Computed values

Crystal; Case; Theory; Remark; Mean length of the stretching bonds [Å]; Cartesian force constant between the bond's two atoms (along the bond) [eV/Å²]; Hydrogen-bond length from H to N [Å]
β-phase Si3N4 (0001) surface with areal densities of 6.0 NH2/nm² and 6.0 NH/nm²; band of the symmetric N-H stretch of hydrogen-bonded NH2 bonded to Ru and Si (one mode per cell) at the reacting site after the step Ru(chd)(CO)3 → Ru(chd)(CO)2* + CO (chd = 1,3-cyclohexadiene), slab model with a cell area of 1.5 nm²; r2SCAN+rVV10; the product may have lower forms; 1.021; 37.8; 2.14